First-principles data

## rhombohedral Ba4ScHfTa2O12 [R-3m], (11-26) slab
DFT (r2SCAN) results
E_vac − E_F: 2.05 eV